{"formula": "uncovered W(110) vs. NH2/NH-terminated amorphous Si3N4 (4.3 and 4.3 per nm² respectively)", "case": "initial uptake of WCl5 after the inhibitor aniline (100 Pa; a full layer wherever it stays), precursor pressure of 10 Pa", "xc": "transition-state theory on optB88-vdW//r2SCAN+rVV10 (no better than guessing on published processes)", "remark": "r2SCAN+rVV10 missed its lab check on sticking probabilities; first steps on ideal surfaces, not a film's selectivity; one patch of a glass that a learned potential made; the slab has a lower form; this approach missed its lab check on selectivity; uptake on W(110) may be too high", "log10 of the W(110)/Si3N4 uptake rate ratio at 250 °C": 0.0, "log10 of the W(110)/Si3N4 uptake rate ratio at 400 °C": 0.0, "log10 of the W(110)/Si3N4 uptake rate ratio at 550 °C": 0.0}